First-principles data

crystal  case  method  remark  result
O interstitial near the amorphous ZrO2/amorphous Al2O3 interface  5.3 Å into the amorphous ZrO2 from interface 1, bonded to 1 O + 2 Zr at charge +2, bonded to 3 Zr at charge -2  TASK  one site in one model; a metastable level in HSE06; the glass itself may hold the carrier; not converged with the cell's size; its depth differs with its charge; the same calculation in HSE06 missed its lab check  thermodynamic charge-state transition energy (-1/-2) measured from the valence band top of amorphous ZrO2 0.21 eV
missing O atom near the interface of amorphous ZrO2 with amorphous SiO2  0.6 Å into the amorphous ZrO2 from interface 2, at a site bonded to 1 Si + 2 Zr  r2SCAN  one site in one model; one charge is only metastable; the defect moves or rebonds away from this site; a nearby site is lower; a lower state of another sort isn't counted; a lower structure may be missing; the same calculation in HSE06 missed its lab check  thermodynamic charge-state transition energy (+2/+1) measured from the valence band top of amorphous ZrO2 5.47 eV